Computed values

1. ZrHTeI in No. 160: r²SCAN+rVV10 B/G 1.58, v_l 3.30 km s⁻¹, transverse elastic wave velocity v_t 1.93 km s⁻¹, mean acoustic wave velocity 2.14 km s⁻¹, Debye temperature (Θ_D) 224 K, amorphous limit of the lattice thermal conductivity 0.49 W m-1 K-1
2. Mg2Ga3CrS8 in No. 166: r²SCAN B/G 2.43, v_l 6.11 km s⁻¹, transverse elastic wave velocity v_t 3.15 km s⁻¹, mean acoustic wave velocity 3.52 km s⁻¹, Debye temperature (Θ_D) 391 K, amorphous limit of the lattice thermal conductivity 0.96 W m-1 K-1
3. CaB8O11(OH)4 in No. 4: r²SCAN B/G 1.25, v_l 5.87 km s⁻¹, transverse elastic wave velocity v_t 3.65 km s⁻¹, mean acoustic wave velocity 4.03 km s⁻¹, Debye temperature (Θ_D) 551 K, amorphous limit of the lattice thermal conductivity 1.6 W m-1 K-1
4. Rh3PtGe2 in No. 26: r²SCAN (remark: metallic, and in good metals electrons carry most of the heat) B/G 3.39, v_l 4.89 km s⁻¹, transverse elastic wave velocity v_t 2.25 km s⁻¹, mean acoustic wave velocity 2.53 km s⁻¹, Debye temperature (Θ_D) 311 K, amorphous limit of the lattice thermal conductivity 0.89 W m-1 K-1
5. Cs2PdBi2 in Cmcm: r²SCAN+rVV10 B/G 2.10, v_l 2.06 km s⁻¹, transverse elastic wave velocity v_t 1.11 km s⁻¹, mean acoustic wave velocity 1.24 km s⁻¹, Debye temperature (Θ_D) 108 K, amorphous limit of the lattice thermal conductivity 0.20 W m-1 K-1
6. LiTl2PaS4 in No. 10: r²SCAN+rVV10 B/G 1.92, v_l 3.34 km s⁻¹, transverse elastic wave velocity v_t 1.85 km s⁻¹, mean acoustic wave velocity 2.06 km s⁻¹, Debye temperature (Θ_D) 211 K, amorphous limit of the lattice thermal conductivity 0.46 W m-1 K-1
7. LaCuAgIn in F-43m: r²SCAN (remark: metallic, and in good metals electrons carry most of the heat) B/G 4.14, v_l 3.51 km s⁻¹, transverse elastic wave velocity v_t 1.50 km s⁻¹, mean acoustic wave velocity 1.69 km s⁻¹, Debye temperature (Θ_D) 180 K, amorphous limit of the lattice thermal conductivity 0.46 W m-1 K-1
8. ScNb6Sn6 in No. 191: r²SCAN (remark: metallic, and in good metals electrons carry most of the heat) B/G 1.56, v_l 5.33 km s⁻¹, transverse elastic wave velocity v_t 3.13 km s⁻¹, mean acoustic wave velocity 3.47 km s⁻¹, Debye temperature (Θ_D) 373 K, amorphous limit of the lattice thermal conductivity 0.84 W m-1 K-1
9. CuAl2-type Mn2B: r²SCAN (remark: metallic, and in good metals electrons carry most of the heat) B/G 1.25, v_l 7.86 km s⁻¹, transverse elastic wave velocity v_t 4.89 km s⁻¹, mean acoustic wave velocity 5.39 km s⁻¹, Debye temperature (Θ_D) 767 K, amorphous limit of the lattice thermal conductivity 2.2 W m-1 K-1; vs expt.: Mn2B (phase not stated): Debye temperature 320 K (calorimetric, low-temperature specific heat)
10. Cr2Rh9Ir in P4/mmm: r²SCAN (remark: metallic, and in good metals electrons carry most of the heat) B/G 1.59, v_l 6.13 km s⁻¹, transverse elastic wave velocity v_t 3.59 km s⁻¹, mean acoustic wave velocity 3.98 km s⁻¹, Debye temperature (Θ_D) 495 K, amorphous limit of the lattice thermal conductivity 1.3 W m-1 K-1
11. CrFeB3 in No. 63: r²SCAN (remark: metallic, and in good metals electrons carry most of the heat) B/G 1.25, v_l 9.22 km s⁻¹, transverse elastic wave velocity v_t 5.73 km s⁻¹, mean acoustic wave velocity 6.32 km s⁻¹, Debye temperature (Θ_D) 947 K, amorphous limit of the lattice thermal conductivity 2.9 W m-1 K-1
12. CrGeIrO6 in No. 102: r²SCAN+U B/G 1.97, v_l 7.41 km s⁻¹, transverse elastic wave velocity v_t 4.07 km s⁻¹, mean acoustic wave velocity 4.54 km s⁻¹, Debye temperature (Θ_D) 628 K, amorphous limit of the lattice thermal conductivity 1.9 W m-1 K-1